Task: estimate the r2SCAN meta-GGA result for the (001) surface of HfTi2Sb (Cmcm) (3.9 Å film).
Answer: WF 3.99 eV

Task: estimate the DFT (PBEsol) result for the (10$\bar{1}$0) surface of Y$_{3}$RhGa$_{3}$Si$_{2}$ (P$\bar{6}$2m, no. 189) (11.8 Å slab).
Answer: WF 3.14 eV